reaction SnOBr(g) + e⁻ → SnBr⁺(g) + O(g) + 2e⁻ by CCSD(T)//ωB97X-D3(BJ) (remark: not checked against measurements) -> thermochemical threshold energy at 0 K 10.42 eV
gas-phase dissociative electron attachment e⁻ + Si(iPr)Cl2 → SiCl2⁻ + iPr by ωB97M-V//ωB97X-D3(BJ) (remark: not checked against measurements) -> thermochemical threshold energy at 0 K 0.53 eV
gas-phase dissociative electron attachment e⁻ + InH(OEt) → In(OEt) + H⁻ by ωB97M-V//ωB97X-D3(BJ) (remark: not checked against measurements) -> thermochemical threshold energy at 0 K 0.14 eV
the gas-phase ion-pair formation e⁻ + MoMeF3 → MoF3⁻ + CH3⁺ + e⁻ by r²SCAN-D4//ωB97X-D3(BJ) (remark: not checked against measurements; a ground state's spin is unsure) -> thermochemical threshold energy at 0 K 11.24 eV
gas-phase dissociative electron attachment e⁻ + InMe(PH3) → InMe⁻ + PH3 by PBE0-D3(BJ)//ωB97X-D3(BJ) (remark: not checked against measurements) -> thermochemical threshold energy at 0 K -0.05 eV
the gas-phase dissociative electron attachment e⁻ + Re(OMe) → Re + OCH3⁻ by CCSD(T)//ωB97X-D3(BJ) (remark: not checked against measurements) -> thermochemical threshold energy at 0 K 1.18 eV
the gas-phase ion-pair formation e⁻ + ZnMe(OH) → ZnMe⁺ + OH⁻ + e⁻ by ωB97M-V//ωB97X-D3(BJ) (remark: not checked against measurements) -> thermochemical threshold energy at 0 K 9.91 eV
gas-phase dissociative attachment (e + GeH3(SiH3) → SiH3 + GeH3⁻) by ωB97M-V//ωB97X-D3(BJ) (remark: not checked against measurements) -> thermochemical threshold energy at 0 K 1.47 eV
gas-phase ion-pair formation e⁻ + ZrCl2(OEt) → ZrCl2⁻ + OEt⁺ (rearranged) + e⁻ by B2GP-PLYP-D3(BJ)//ωB97X-D3(BJ) (remark: not checked against measurements) -> thermochemical threshold energy at 0 K 10.20 eV
gas-phase dissociative ionization e⁻ + Si(CH2tBu)(OMe)3 → Si(OMe)3 + CH2tBu⁺ (rearranged) + 2 e⁻ by r²SCAN-D4//ωB97X-D3(BJ) (remark: not checked against measurements) -> thermochemical threshold energy at 0 K 10.13 eV
gas-phase dissociative electron attachment e⁻ + BCl(NEtMe) → BCl⁻ + NEtMe by B2GP-PLYP-D3(BJ)//ωB97X-D3(BJ) (remark: not checked against measurements) -> thermochemical threshold energy at 0 K 3.82 eV
gas-phase ion-pair formation e⁻ + InMe2(NH3) → InMe2⁻ + NH3⁺ + e⁻ by B2GP-PLYP-D3(BJ)//ωB97X-D3(BJ) (remark: not checked against measurements) -> thermochemical threshold energy at 0 K 9.30 eV
gas-phase ion-pair formation e⁻ + NHEt → MeCH=NH⁺ + H⁻ + e⁻, parent molecule: ethylaminyl radical by r²SCAN-D4//ωB97X-D3(BJ) (remark: not checked against measurements) -> thermochemical threshold energy at 0 K 9.76 eV
appearance of Br⁺ from gaseous SiHFClBr under electron impact (co-products: SiHFCl + 2 e⁻) by CCSD(T)//ωB97X-D3(BJ) (remark: not checked against measurements) -> thermochemical threshold energy at 0 K 15.77 eV
non-resonant production of the fragment ion pair Ca⁺ + OH⁻ by electron impact on gaseous Ca(OH) by r²SCAN-D4//ωB97X-D3(BJ) (remark: not checked against measurements) -> thermochemical threshold energy at 0 K 8.59 eV
gas-phase dissociative electron attachment e⁻ + Si(allyl)Cl3 → SiCl3⁻ + allyl by B2GP-PLYP-D3(BJ)//ωB97X-D3(BJ) (remark: not checked against measurements) -> thermochemical threshold energy at 0 K 0.44 eV
ion-pair process e⁻ + Fe(CO)(NO) → [Fe(NO)]⁻ + [CO]⁺ + e⁻ (gas phase) by CCSD(T)//ωB97X-D3(BJ) (remark: not checked against measurements; some of this molecule's thresholds have a large triples correction) -> thermochemical threshold energy at 0 K 14.10 eV
gas-phase dissociative electron attachment e⁻ + La(vinyl)Cl2 → La(vinyl)Cl + Cl⁻ by B2GP-PLYP-D3(BJ)//ωB97X-D3(BJ) (remark: not checked against measurements) -> thermochemical threshold energy at 0 K 1.84 eV
the gas-phase dissociative electron attachment e⁻ + GeEtCl → GeEt + Cl⁻ by CCSD(T)//ωB97X-D3(BJ) (remark: not checked against measurements) -> thermochemical threshold energy at 0 K 0.61 eV
gas-phase dissociative ionization e⁻ + Ru(EtCp) → Ru⁺ + EtCp + 2 e⁻ by B2GP-PLYP-D3(BJ)//ωB97X-D3(BJ) (remark: not checked against measurements; an atom's spin-orbit lowering may be too small) -> thermochemical threshold energy at 0 K 10.59 eV
ion-pair dissociation of gaseous CuF into Cu⁺ and F⁻ by electron impact by PBE0-D3(BJ)//ωB97X-D3(BJ) (remark: not checked against measurements) -> thermochemical threshold energy at 0 K 8.71 eV
Br-loss channel forming VOBr2⁻ in DEA to gaseous VOBr3 by CCSD(T)//ωB97X-D3(BJ) (remark: not checked against measurements; some of this molecule's thresholds have a large triples correction) -> thermochemical threshold energy at 0 K 0.02 eV
reaction IrF2(NH2)(g) + e⁻ → IrF2(g) + NH2⁺(g) + 2e⁻ by ωB97M-V//ωB97X-D3(BJ) (remark: not checked against measurements) -> thermochemical threshold energy at 0 K 13.56 eV
the gas-phase dissociative electron attachment e⁻ + BMeF → BMe + F⁻ by r²SCAN-D4//ωB97X-D3(BJ) (remark: not checked against measurements) -> thermochemical threshold energy at 0 K 3.07 eV
H-loss channel forming CF3SO3⁻ in DEA to gaseous CF3SO3H, parent molecule: trifluoromethanesulfonic acid by CCSD(T)//ωB97X-D3(BJ) (remark: not checked against measurements) -> thermochemical threshold energy at 0 K -0.67 eV
gas-phase dissociative ionization e⁻ + OsMe3 → OsMe2 + CH3⁺ + 2 e⁻ by ωB97M-V//ωB97X-D3(BJ) (remark: not checked against measurements) -> thermochemical threshold energy at 0 K 12.33 eV
Br-loss channel forming CBr2I⁻ in DEA to gaseous CBr3I by r²SCAN-D4//ωB97X-D3(BJ) (remark: not checked against measurements) -> thermochemical threshold energy at 0 K -0.26 eV
the gas-phase dissociative electron attachment e⁻ + IrI(CO)2 → Ir(CO)2 + I⁻ by PBE0-D3(BJ)//ωB97X-D3(BJ) (remark: not checked against measurements) -> thermochemical threshold energy at 0 K -0.06 eV
gas-phase ion-pair formation e⁻ + GeHEt → GeEt⁺ + H⁻ + e⁻ by PBE0-D3(BJ)//ωB97X-D3(BJ) (remark: not checked against measurements) -> thermochemical threshold energy at 0 K 9.03 eV
loss of I⁻ from MnI3 on gas-phase electron attachment to leave neutral MnI2 by ωB97M-V//ωB97X-D3(BJ) (remark: not checked against measurements; spin-contaminated) -> thermochemical threshold energy at 0 K -2.20 eV
Cl-loss channel forming SnCl2(OH)⁻ in DEA to gaseous SnCl3(OH) by PBE0-D3(BJ)//ωB97X-D3(BJ) (remark: not checked against measurements) -> thermochemical threshold energy at 0 K -0.17 eV
gas-phase dissociative ionization e⁻ + acac → CH3C(O)CHCO⁺ + CH3 + 2 e⁻, parent molecule: the neutral radical of the acetylacetonato ligand by r²SCAN-D4//ωB97X-D3(BJ) (remark: not checked against measurements) -> thermochemical threshold energy at 0 K 10.40 eV